Computed values

HSE06 gives silver replacing cadmium in zinc-blende CdS (μi = μi(pure element) for every species) (remark: a lower state may be missing; not checked against measurements) a formation energy (EF = Eg/2) of 2.03 eV, a favoured charge state with the Fermi energy at the middle of the band gap of -1 e, a defect formation energy ΔHD,q (q = 0, EF = EV) of 2.53 eV and a defect formation energy ΔHD,q (q = -1, EF = EV) of 3.08 eV. PBEsol on HSE06 geometries gives interstitial tungsten in GaN (charge state +3, total spin 1/2, point group approx. Cs) a total net spin on gallium atoms of 0.07 electrons, a total net spin on nitrogen atoms of 0.19 electrons and a total net spin on tungsten atoms of 0.74 electrons. r2SCAN-D4//ωB97X-D3(BJ) predicts that the gas-phase dissociative ionization e⁻ + SiH3(NHtBu) → SiH2(NHtBu) + H⁺ + 2 e⁻ (remark: not checked against measurements) has a 0 K thermochemical limit for the reaction of 17.21 eV. LAK on r2SCAN geometries gives an O atom (neighbours Ga at 1.91 Å (which has 4 O), Zn at 2.00 Å (4 O), Zn at 2.08 Å (4 O), In at 2.31 Å (5 O); 2.37 Å from the defect) at interstitial H (charge 0; as H on metal; nearest metals Zn at 1.7 Å, Zn at 2.0 Å, In at 3.1 Å, Ga at 3.1 Å and Zn at 3.3 Å) in amorphous phase of In-Ga-Zn-O with 2:1:2 cation stoichiometry (remark: a learned potential made the glass; the structure isn't a minimum in HSE06; this form is never the stable one in HSE06) a ¹⁷O a_iso of -54.0 MHz, a principal ¹⁷O HFCC (smallest in magnitude) of -28.0 MHz, a ¹⁷O hyperfine principal value (intermediate in magnitude) of -29.0 MHz and a ¹⁷O hyperfine tensor eigenvalue of greatest magnitude of -105 MHz. transition-state theory on HSE06-D3(BJ)//r2SCAN+rVV10 predicts that the reaction MoCl5 → MoCl4* + Cl* at a full inhibitor layer of butylsilane (bound by SiH3(nBu) + H* → SiC4H11* + H2; 2.7 per nm²) on amorphous Al2O3 surface bearing 7.2 OH groups per nm² (surface cell area 1.11 nm², p = 10 Pa) (remark: not checked against measurements; an unconfirmed saddle; one patch of a glass that a learned potential made; the product can fall back, so it assumes a further step that takes 1 s; the slab has a lower form; with estimated vibrations) has a log10 of the site-normalised net rate (s⁻¹) at 250 °C, parallel reactions not considered of -6.7, a log10 of the site-normalised net rate (s⁻¹) at 400 °C, parallel reactions not considered of -8.3 and a log10 of the site-normalised net rate (s⁻¹) at 550 °C, parallel reactions not considered of -9.3. DD-RSH-CAM gives sulfur replacing oxygen in Si2ON2 (space group Cmc21) (remark: the carriers may be the host's own; a charge may not be stable; the host's gap may be too wide) a (+1/+2) level relative to the valence band maximum of 0.73 eV and a (+1/+2) level's depth below the conduction band minimum of 7.38 eV. HSE06 (partly with r2SCAN force constants) + T-matrix and Boltzmann transport gives interstitial tungsten in zinc-blende Ge0.5Si0.5 (ordered host, 1×10²⁰ defects per cm³ in charge state 0) (remark: the same calculation in r2SCAN missed its lab check; from a small supercell, whose images affect the defect strongly; the real, disordered material conducts heat much less well) a lattice thermal conductivity κL at room temperature with the defect modeled as a massless force-constant perturbation of 58.1 W/(m·K). rev-vdW-DF2//r2SCAN+rVV10 gives the etch step (*O)2SiF2 + H2O(g) → (*O)SiF2(OH) + *OH (H2O breaking the Si-O back bond; once the site has reacted with 1 HF) on a-SiO2 (1.4 free OH nm⁻²) (at the silicon atom that originally has 1.58 and 1.58 Å Si-F bonds and 1.59 and 1.60 Å Si-O bonds, losing the 1.60 Å bond, 1.45 nm² per cell) (remark: r2SCAN+rVV10 missed its lab check on barriers; one patch of a glass that a learned potential made; one site of one small amorphous model; the surface is metastable, as it has a lower form) an activation barrier relative to the adsorbed reactants of 0.96 eV, an E(TS) − E(separated reactants) of 0.61 eV, a reverse activation barrier of 0.66 eV and an effective activation energy Ea,eff (greatest rise from any state to any later state) of 0.96 eV. transition-state theory on HSE06-D3(BJ)//r2SCAN+rVV10 predicts that the reaction Mo(CO)5* + H2 → Mo(CO)4(H2)* + CO on amorphous MoO3 with 4.1 OH per nm² (a model of molybdenum's native oxide), carrying the product of Mo(CO)6 → Mo(CO)5* + CO (surface cell area 1.46 nm², p = 10 Pa) (remark: not checked against measurements; from a constrained structure, not a true saddle; one patch of a glass that a learned potential made; the precursor's own reaction is doubtful; with estimated vibrations) has a log10(k/s⁻¹) from the adsorbed state at 250 °C of -1.4. PBEsol gives HfO2 (Pca2₁) doped with Si at 6.25% of the cation sublattice (Hf30Si2O64 SQS (one configuration), (001) film strained biaxially by -1%, collective polarization reversal with role reversal of polar and spacer layers) (remark: not checked against measurements) an energy barrier for polarization reversal of 43.7 meV per formula unit, an E_reversed − E_initial (dopants fixed in place) of 0.7 meV per formula unit and a Ps along c (ΔP/2) of 45.8 μC/cm2. optB88-vdW//rev-vdW-DF2 predicts that SiF4 on a tetragonal MoSi2(110) surface terminated by both Mo and Si atoms (remark: the same calculation in rev-vdW-DF2 missed its lab check on binding energies) has a ΔG_ads (harmonic approximation, 200 °C, 10 Pa) of 0.73 eV, a ΔG_ads (harmonic approximation, 300 °C, 10 Pa) of 0.94 eV and a ΔG_ads (harmonic approximation, 400 °C, 10 Pa) of 1.15 eV. r2SCAN gives glide on (110) with slip vector 1/2[1-11] in NiAl (space group Pm-3m) (2% in-plane biaxial tension (strain)) (remark: not checked against measurements; the energy rises all the way to the end) an unstable stacking-fault energy, also relaxed sideways of 815 mJ/m² and a u_max/u_slip on the γ-line, relaxed both normal to the plane and sideways of 1. r2SCAN ΔSCF on r2SCAN+rVV10 geometries predicts that a C atom (bonded to 2 H and 2 C; one of 2 alike) of intact adsorbed BuSH on Ru(0001), with a quarter layer of O in hcp hollows (2×2) (coverage 0.99 per nm²) (remark: not checked against measurements; the hole is probably overscreened in this small cell) has a core-level C 1s binding-energy shift (relative to C bonded to 2 H and 2 C in gaseous BuSH, 1.52 and 1.53 Å from its heavy neighbours, after adding the adsorbate-free surface's work function) of -0.71 eV and a final-state (screening) part of the C 1s shift (relative to C bonded to 2 H and 2 C in gaseous BuSH, 1.52 and 1.53 Å from its heavy neighbours, after adding the adsorbate-free surface's work function) of -1.66 eV. optB88-vdW//r2SCAN+rVV10 predicts that aniline adsorbed on Si(100)-(2×1), with one Cl on each dimer atom (1.18 nm² cell) (remark: not checked against measurements) has an adsorption energy of the intact molecule, negative when bound of -0.50 eV. HSE06 on r2SCAN+rVV10 geometries predicts that a free-standing (010) film of 6 cation layers cut from monoclinic (P21/c) HfO2 (bare) (remark: not checked against measurements; the k-mesh can miss a band edge) has an electron affinity from the bulk CBM, averaged over both surfaces of 3.37 eV. r2SCAN gives carbon replacing oxygen neighboring carbon replacing oxygen in ordered Hf0.5Zr0.5O2 (space group Pc) (polar orthorhombic phase, Hf and Zr in alternate (001) planes, charge -2, at a 4-fold site of O and a 3-fold site of O, C1 symmetry, atom: the other of the defect's two C, with 1 C, 3 Zr, 1 Hf and 1 O as neighbours) a highest single-atom vibrational wavenumber with all other atoms frozen of 814 cm^-1, a second-highest vibrational wavenumber from the single-atom partial Hessian (all other atoms frozen) of 680 cm^-1 and an Einstein wavenumber along the softest principal axis (all other atoms fixed) of 443 cm^-1. rev-vdW-DF2 gives the band of the antisymmetric Si-N stretch of NH bonded to two Si (mixed with the bend of NH bonded to two Si; motion of the slab's own bonds; 9 modes per cell) on β-Si3N4(0001) with 6.0 Cl and 6.0 NH per nm² (computational cell 1.5 nm² in area) (remark: not checked against measurements) an absolute IR intensity A per cell (E-field perpendicular to the surface) of 11 km/mol. PBE0-D3(BJ)/SMD//B3LYP-D4 gives the aqueous reaction H2O + InCl2(NH2)(H2O) → NH3 + InCl2(OH)(H2O) (undissociated molecules at 1 mol/L in pure water, no explicit solvent) (remark: checked against only a few measurements) a change in Gibbs energy on reaction at 25 °C of 46.8 kJ/mol. HSE06 gives interstitial zinc in ferroelectric LiNbO3 (μi = μi(pure element) for every species) (remark: a lower state may be missing; the guest may have taken a host atom's site; not checked against measurements) a formation energy (EF = Eg/2) of -1.33 eV, a favoured charge state with the Fermi energy at the middle of the band gap of 2 e, a defect formation energy ΔHD,q (q = +2, EF = EV) of -6.56 eV and a defect formation energy ΔHD,q (q = +1, EF = EV) of -2.00 eV. rev-vdW-DF2 predicts that solid C3H12BN (SMILES [BH3-][N+](C)(C)C) (crystalline molecular solid, R3m symmetry, primitive-cell Z = 1) has a mean bond length ⟨d(B–N)⟩ of 1.617 Å, a min. intermol. B-H dist. of 2.95 Å, a min. intermol. C-H dist. of 2.94 Å and a min. intermol. H-H dist. of 2.49 Å. ωB97X-D3(BJ) gives the product complex of the gas-phase ligand exchange Rh(acac)3 + BH3 → RhH(acac)2 + BH2OC(CH3)(CHC(CH3)(O)) (singlet; acac: acetylacetonate) an entropy minus the summed entropies of the isolated reactants, all at 1 bar and 298 K of -138.9 J/(mol K) and a Hirshfeld fragment charge (first reactant) of 0.18 e. HSE06 on r2SCAN+rVV10 geometries gives rocksalt-structured AlN with substitutional In at a cation fraction of 16.7% (unstressed, disorder represented by a single Al40In8N48 quasirandom cell) (remark: not checked against measurements) a ΔE_VBM with respect to the wurtzite phase (aligned at anion sites) of 0.73 eV and a ΔEc relative to wurtzite (anion-aligned) of 1.34 eV. harmonic transition-state theory on RPBE//rev-vdW-DF2 gives SiHOH* → OH* + SiH* on Si-terminated Mo5Si3(110) a log₁₀ of the forward rate constant kf (s⁻¹) at 200 °C of 2.0, a log₁₀ of the forward rate constant kf (s⁻¹) at 300 °C of 3.7, a log₁₀ of the forward rate constant kf (s⁻¹) at 400 °C of 5.0 and a log10(k_rev/s⁻¹) at 300 °C, per site at unit coverages of 6.4. PBE0-D3(BJ)//ωB97X-D3(BJ) gives the gas-phase dissociation ZrCl3(NHtBu) → ZrCl2(NHtBu) + Cl (remark: not checked against measurements) a bond cleavage energy at 0 K of 4.98 eV.